ZrHgO3 (C2/m) by r²SCAN+D4 → lowest optic-mode frequency ω_opt,min 55 cm-1, highest zone-centre vibrational frequency including the LO shift 794 cm-1, total bandwidth of hyperbolic dispersion 499 cm-1, ω_min of the polar optical modes 104 cm-1
GaInTl2Te4 (I-42m) by r²SCAN+rVV10 → lowest optic-mode frequency ω_opt,min 23 cm-1, highest zone-centre vibrational frequency including the LO shift 211 cm-1
demicheleite-(Br) (BiSBr) (Pnma) by r²SCAN+D4 → lowest optic-mode frequency ω_opt,min 26 cm-1, highest zone-centre vibrational frequency including the LO shift 305 cm-1, total bandwidth of hyperbolic dispersion 150 cm-1, ω_min of the polar optical modes 39 cm-1
TaO4Cl (C2/m) by r²SCAN+rVV10 → lowest optic-mode frequency ω_opt,min -33 cm-1, highest zone-centre vibrational frequency including the LO shift 998 cm-1
SiNCl (Pmmn) by r²SCAN+D4 → lowest optic-mode frequency ω_opt,min 127 cm-1, highest zone-centre vibrational frequency including the LO shift 1018 cm-1, total bandwidth of hyperbolic dispersion 533 cm-1
PdBeLiBr5 (Pm) by r²SCAN+rVV10 → lowest optic-mode frequency ω_opt,min 19 cm-1, highest zone-centre vibrational frequency including the LO shift 557 cm-1, total bandwidth of hyperbolic dispersion 181 cm-1, ω_min of the polar optical modes 100 cm-1
Ti2O7C2 (C2/m) by r²SCAN+D4 → lowest optic-mode frequency ω_opt,min 146 cm-1, highest zone-centre vibrational frequency including the LO shift 1801 cm-1, total bandwidth of hyperbolic dispersion 750 cm-1, ω_min of the polar optical modes 146 cm-1
AlNaSiTe4 (I222) by r²SCAN+rVV10 → lowest optic-mode frequency ω_opt,min 29 cm-1, highest zone-centre vibrational frequency including the LO shift 382 cm-1, in-phase vibration frequency of Na and its periodic replicas 91 cm-1
TlF (Pmmn) by DFT (r2SCAN) → lowest optic-mode frequency ω_opt,min -10 cm-1
CaTlBr3 (Cmcm) by r²SCAN+rVV10 → lowest optic-mode frequency ω_opt,min 29 cm-1, highest phonon frequency 246 cm-1
Li2HfCl6 (C2/m) by r²SCAN+rVV10 → lowest optic-mode frequency ω_opt,min 88 cm-1, highest zone-centre vibrational frequency including the LO shift 375 cm-1, total bandwidth of hyperbolic dispersion 137 cm-1, ω_min of the polar optical modes 115 cm-1
ZnBe2(BO3)2 (P-1) by r²SCAN+rVV10 → lowest optic-mode frequency ω_opt,min 103 cm-1, highest zone-centre vibrational frequency including the LO shift 1497 cm-1, total bandwidth of hyperbolic dispersion 786 cm-1
Be2OsC6N6 (P1) by r²SCAN+rVV10 → lowest optic-mode frequency ω_opt,min 135 cm-1, highest zone-centre vibrational frequency including the LO shift 2249 cm-1, total bandwidth of hyperbolic dispersion 495 cm-1, ω_min of the polar optical modes 173 cm-1
RhNiH2 (R-3m) by DFT (r2SCAN) → lowest optic-mode frequency ω_opt,min 115 cm-1, ω_max(Γ) without LO-TO splitting 841 cm-1, local-mode frequency of hydrogen with the rest of the lattice clamped 510 cm-1
Pd2CsSe3 (R-3m) by r²SCAN+rVV10 → lowest optic-mode frequency ω_opt,min 42 cm-1, highest zone-centre vibrational frequency including the LO shift 249 cm-1
TlGe2SbSe6 (P1) by r²SCAN+rVV10 → lowest optic-mode frequency ω_opt,min 23 cm-1, highest zone-centre vibrational frequency including the LO shift 309 cm-1, in-phase vibration frequency of Tl and its periodic replicas 34 cm-1